Calculated properties

rhombohedral MoCo3 [R-3m]; PBEsol+DMFT; largest lasting moment of a d shell in the paramagnet 0.270 μB; largest instantaneous moment of a d shell 1.773 μB; mass enhancement of the quasiparticles 1.537
rhombohedral CuIF6 [R-3]; PBEsol+DMFT; largest lasting moment of a d shell in the paramagnet 0.000 μB; largest instantaneous moment of a d shell 0.236 μB
monoclinic C18H16S2 [P21/c], at a pressure of 3 GPa; rVV10 (remark: doubtful: the cell isn't fully relaxed); lowest optical phonon at the zone centre (negative if imaginary) 50.02 cm⁻¹
orthorhombic Ag2CuSnTe4 [Fmm2]; r2SCAN; density of states within about 0.4 eV of the Fermi level 0.440 states/eV per atom
VSe2 [R3m], at 0.5 GPa; LDA; density of states within about 0.2 eV of the Fermi level 0.703 states/eV per atom; mean Fermi velocity 1.966 10⁵ m/s; spin polarisation near the Fermi level -24.64 %; largest spin moment on one atom 0.630 μB
tetragonal CSe2 [P42/mnm]; optB88-vdW (remark: doubtful); electron effective mass 1.14 m_e
triclinic C10H8N2S [P-1], at a pressure of 4.5 GPa; r2SCAN+D3(BJ)-ATM; electron effective mass 2.33 m_e
Ti2TaSe2Te4 [P3m1]; r2SCAN+rVV10; density 6.554 g/cm³; mean distance to the nearest neighbour 2.721 Å; lattice constant a 3.638 Å; lattice constant c 20.89 Å; mean distance from the Ta site to its 6 nearest neighbours 2.787 Å